LDA on r²SCAN+rVV10 geometries predicts that Mn_Al at the 180° (101̄0) domain wall in wurtzite AlN (zigzag IDB*, defect charge -1 e, 1 defect/93 Å² of domain wall) (remark: not checked against measurements; uncorrected for its images' field, which can attract the wall) has a defect–domain-wall binding energy (positive = attractive) of 0.041 eV and an unsigned energy difference of the defect between the two domains of 0.000 eV.
DD-r²SCAN gives the Mg(Si)–V(C) center in 4H-silicon carbide (hk configuration, Si(h) and C(k) sites, total magnetic moment 1 μ_B for q = +1 and 0 μ_B for q = 0) (remark: such values missed their lab check) an emission FWHM at 0 K for electron capture in charge state +1 of 0.43 eV.
scalar-relativistic Hartree-Fock predicts that a pair of neutral Nb and Os atoms in vacuum (lowest-lying state found, central collision (b = 0), energy in the centre-of-mass frame) (remark: not checked against measurements) has a r_min(E = 300 eV) of 0.946 Å, a r_min(E = 1000 eV) of 0.715 Å and a r_min(E = 3000 eV) of 0.525 Å.
r²SCAN + T-matrix and Boltzmann transport gives Al(Zn) in wurtzite zinc oxide (defect charge +1, concentration 1e20 cm⁻³, carrier-phonon scattering not included) (remark: this method missed its lab check on dopants that give free carriers; the defect's scattering is probably a little low) a mean phonon-defect scattering rate τ⁻¹ at a frequency of 1.5 THz of 1.3 ns⁻¹, a mean phonon-defect scattering rate τ⁻¹ at a frequency of 2 THz of 3.6 ns⁻¹, a mean phonon-defect scattering rate τ⁻¹ at a frequency of 3 THz of 21 ns⁻¹ and a mean phonon-defect scattering rate τ⁻¹ at a frequency of 4 THz of 40 ns⁻¹.
TASK on r²SCAN+rVV10 geometries predicts that As-doped 2H-MoSe₂ (P63/mmc) with 1.56% of Se sites substituted (5.0×10²⁰ cm⁻³) (neutral dopants periodically arranged in the layered bulk, cell fixed to the undoped r2SCAN+rVV10 one, spin-orbit interaction omitted) (remark: not checked against measurements) has a free-hole-to-acceptor ratio p/NA of 1.
scalar-relativistic Hartree-Fock gives a pair of neutral La and Os atoms in vacuum (lowest-lying state found, central collision (b = 0), energy in the centre-of-mass frame) (remark: not checked against measurements; lacks spin-orbit coupling, which matters here) a r_min(E = 3 eV) of 1.889 Å, a r_min(E = 10 eV) of 1.694 Å, a r_min(E = 30 eV) of 1.493 Å, a r_min(E = 100 eV) of 1.249 Å and a r_min(E = 300 eV) of 1.019 Å.
r²SCAN+rVV10 predicts that one Ni atom on suspended single-layer 1H-MoS₂ with a pair of neighbouring V_S in the upper face (adsorption site on approach from below) (remark: this method missed its lab check) has an atom height above the monolayer mid-plane of -2.52 Å.
r²SCAN+rVV10//rev-vdW-DF2 predicts that the elementary step SiH₄* + Cl* ⟶ SiH₃* + HCl* on Ni-terminated δ-phase Ni₂Si(100) (axes b < a < c) (remark: not checked against measurements) has an energy change of the surface reaction, each species adsorbed on its own of 0.63 eV.